Computed values

When the Al(Mg) defect in BaMgTe2 (barium magnesium telluride) (Pnma) (at the allowed chemical potentials that minimize its formation energy) is calculated with r²SCAN+rVV10 with HSE06 band edges, the ΔEf(q = +1) with the Fermi energy at the VBM is -0.62 eV and the ΔEf(q = -1) with the Fermi energy at the VBM is 2.95 eV.